{"compound": "isolated slab with 5 metal-atom layers built from bulk P21/c HfO2 in the (-111) orientation", "system": "H2O coverage of 6 per 44 Å² on each side", "method": "r²SCAN+rVV10", "remark": "not checked against measurements", "surface stress along the cell's 6.69 Å edge (positive if tensile) [N/m]": 1.60}